Simulation summary

At the r2SCAN+U level, MnSbO2(PO4) (Pbcn, No. 60) shows a distance between the nearest phosphorus and oxygen atoms of 1.52 Å, a distance between the nearest antimony and oxygen atoms of 1.95 Å and a distance between the nearest manganese and oxygen atoms of 2.14 Å.

At the r²SCAN level, LaNbGe3 (P63/mmc, No. 194) shows a nearest-neighbour Ge–Ge distance of 2.54 Å, a distance between the nearest niobium and germanium atoms of 2.66 Å and a distance between the nearest lanthanum and germanium atoms of 3.22 Å.

At the r²SCAN level, Sr2Pt3ZnSi4 (P-4m2) shows a density of electronic states at ε_F of 0.36 per eV per atom.

According to r²SCAN, BaAu4Si2 (Cmmm, No. 65) has a distance between the nearest gold and silicon atoms of 2.53 Å and a distance between the nearest barium and gold atoms of 3.30 Å.

At the r²SCAN level, VAsP (C2/m, No. 12) shows an atomic volume of 14.7 Å^3/atom.

According to r2SCAN+rVV10, C16H12O2 (P21, No. 4) has a ΔE_f of -0.11 eV per atom.

According to r2SCAN+rVV10, Ba2MgPt (R3m, No. 160) has an average Bader charge of Ba of 0.79 e, an average Bader charge of Mg of 1.09 e and an average Bader charge of Pt of -2.66 e.

At the r²SCAN level, La3Ir2Zn (Pnma) shows a V_zz(Zn) of 7.97 ×10²¹ V/m², a Zn quadrupolar asymmetry parameter η_Q of 0.29, a Zn quadrupolar coupling constant C_Q (absolute value) of 23.5 MHz and a Zn NQR frequency ν_NQR (highest line) of 6.93 MHz.

According to r2SCAN+rVV10, BaAgPoF (P4/nmm, No. 129) has a mean Bader basin volume V_Bader of Ba of 25.6 Å^3, a mean Bader basin volume V_Bader of Ag of 22.7 Å^3, a mean Bader basin volume V_Bader of Po of 39.2 Å^3 and a mean Bader basin volume V_Bader of F of 14.9 Å^3.

According to r²SCAN, Ca3Pd5In6 (Pmmn, No. 59) has a distance between the nearest palladium and indium atoms of 2.72 Å, a distance between the nearest calcium and palladium atoms of 3.09 Å and a distance between the nearest calcium and indium atoms of 3.11 Å.

According to r2SCAN+U shifted to the HSE06 gap, MgNb4VO12 (P1) has an index of refraction at 589 nm for light polarized 48° from the c-axis of 2.03, a RI at 589 nm (vibration direction 22° from a) of 2.10 and a n (λ = 589 nm, E at 39° to b) of 2.26.

According to r²SCAN, HfCo6Ge6 (P6/mmm, No. 191) has an unscreened Drude plasma energy of 3.46 eV, a minimum Drude plasma frequency over polarization directions of 2.21 eV, a solar absorptance of an opaque sample of 46 %, a visible light transmittance of a 10 nm film of 28 % and an absorptive part ε_2 of the interband dielectric function averaged from 800 to 2500 nm of 31.